Simulation summary

r2SCAN+rVV10 gives polar Pca2₁ Hf0.5Zr0.5O2 containing Ca on 6.25% of cation sites together with compensating O-site vacancies on 3.12% of O sites ((001) epitaxial film, biaxial strain of -2%, alloy modelled by one Hf15Zr15Ca2O62 SQS, spatially uniform switching via a tetragonal structure) (remark: not checked against measurements; the tetragonal structure is distorted; the reversed state isn't stable) a barrier to reach the tetragonal phase of 33.1 meV per formula unit.